DFT results

crystal & symmetry & functional & result \\
\hline
GaLaP & C2/m, no. 12 & r²SCAN+rVV10 & interband contribution to ε$_2$ at 0.5 eV 20; interband contribution to ε$_2$ at 0.75 eV 14; interband contribution to ε$_2$ at 1 eV 15; interband contribution to ε$_2$ at 1.25 eV 12; interband contribution to ε$_2$ at 1.5 eV 8.2; interband contribution to ε$_2$ at 2 eV 5.0 \\
CuRu$_4$Nb$_3$ & I4/mmm, no. 139 & DFT-r2SCAN & interband contribution to ε$_2$ at 0.5 eV 40; interband contribution to ε$_2$ at 0.75 eV 40; interband contribution to ε$_2$ at 1 eV 37; interband contribution to ε$_2$ at 1.25 eV 37; interband contribution to ε$_2$ at 1.5 eV 41; interband contribution to ε$_2$ at 2 eV 41 \\
AlZn$_4$Au$_3$Y$_2$ & P$\bar{4}$m2, no. 115 & DFT-r2SCAN & interband contribution to ε$_2$ at 3 eV 8.7; interband contribution to ε$_2$ at 5 eV 6.6 \\
ZnPd$_3$Y$_3$ & Cmcm, no. 63 & DFT-r2SCAN & interband contribution to ε$_2$ at 0.5 eV 91; interband contribution to ε$_2$ at 0.75 eV 59; interband contribution to ε$_2$ at 1 eV 41; interband contribution to ε$_2$ at 1.25 eV 28; interband contribution to ε$_2$ at 1.5 eV 20; interband contribution to ε$_2$ at 2 eV 12 \\
Pt$_3$NiY$_4$ & Pm, no. 6 & DFT-r2SCAN & interband contribution to ε$_2$ at 0.5 eV 38; interband contribution to ε$_2$ at 0.75 eV 43; interband contribution to ε$_2$ at 1 eV 36; interband contribution to ε$_2$ at 1.25 eV 27; interband contribution to ε$_2$ at 1.5 eV 22; interband contribution to ε$_2$ at 2 eV 15 \\
ReV$_2$ & I4/mmm, no. 139 & DFT-r2SCAN & interband contribution to ε$_2$ at 3 eV 23; interband contribution to ε$_2$ at 5 eV 15 \\
Rh2Pt6Zn & P42/mnm & DFT-r2SCAN & interband contribution to ε$_2$ at 0.5 eV 170; interband contribution to ε$_2$ at 0.75 eV 88; interband contribution to ε$_2$ at 1 eV 60; interband contribution to ε$_2$ at 1.25 eV 38; interband contribution to ε$_2$ at 1.5 eV 30; interband contribution to ε$_2$ at 2 eV 25 \\
AlHf4N3 & P63/mmc & DFT-r2SCAN & interband contribution to ε$_2$ at 3 eV 9.7; interband contribution to ε$_2$ at 5 eV 4.7 \\
CeNi3 & P63/mmc & DFT-r2SCAN & interband contribution to ε$_2$ at 0.5 eV 84; interband contribution to ε$_2$ at 0.75 eV 66; interband contribution to ε$_2$ at 1 eV 62; interband contribution to ε$_2$ at 1.25 eV 48; interband contribution to ε$_2$ at 1.5 eV 42; interband contribution to ε$_2$ at 2 eV 31 \\
NiPSe & Pmn2$_1$, no. 31 & DFT-r2SCAN & interband contribution to ε$_2$ at 3 eV 18; interband contribution to ε$_2$ at 5 eV 8.6 \\
Pd$_2$RhTa & P4/mmm, no. 123 & DFT-r2SCAN & interband contribution to ε$_2$ at 3 eV 33; interband contribution to ε$_2$ at 5 eV 8.8 \\
Al$_3$Ag$_2$Ba & C2/m, no. 12 & DFT-r2SCAN & interband contribution to ε$_2$ at 3 eV 12; interband contribution to ε$_2$ at 5 eV 3.1 \\